DFT results

compound; case; functional; remark; result
polar orthorhombic (Pca21) ZrO2 with N on 1.56% of the anion sites and F on 1.56% of the anion sites; fully relaxed (zero stress), Zr32O62NF supercell, single ferroelectric domain, Voigt axes 1 ∥ long lattice vector and 3 ∥ P counted from fluorite; DFT (PBEsol); not checked against measurements; "elastic stiffness coefficient c11 (Voigt notation) 367 GPa; elastic stiffness coefficient c22 (Voigt notation) 375 GPa; elastic stiffness coefficient c33 (Voigt notation) 369 GPa; elastic stiffness coefficient c23 (Voigt notation) 127 GPa; elastic stiffness coefficient c13 (Voigt notation) 113 GPa; elastic stiffness coefficient c12 (Voigt notation) 146 GPa"
AlN (wurtzite), In content 33.3% of cation sites; (0001) layer biaxially strained by +2%, one quasi-random Al32In16N48 structure, one polar domain; r²SCAN+rVV10; not checked against measurements; "elastic stiffness coefficient c11 (Voigt notation) 299 GPa; elastic stiffness coefficient c12 (Voigt notation) 106 GPa; elastic stiffness coefficient c13 (Voigt notation) 100 GPa; elastic stiffness coefficient c33 (Voigt notation) 287 GPa; elastic stiffness coefficient c44 (Voigt notation) 94 GPa"